Crystal	Space group	Method	Energy of mixing ΔE_mix (reference states: CsCl3 and CsI3, both in space group R-3m) [meV atom⁻¹]
CsICl2	R-3m	DFT-HSE06	-185.3